With r²SCAN+rVV10, we obtain for the reaction Mg-O + H2 → Mg-H + H-O of one molecule with one Mg-O bond in MgSiO₃ in the amorphous state (barrier top at a typical 2.03 Å bond, attacked Mg 5-fold coordinated by O, leaving O bound to 1 Si and 2 Mg at 121° and 124° to the bond) (remark: a learned potential made the glass; other bonds change too) a Bader charge of the attacked Mg of 1.66 e, a Bader charge of the leaving O of -1.56 e, a Bader charge of the molecule's attacking H of -0.72 e and a Bader charge of the transferred H of 0.64 e.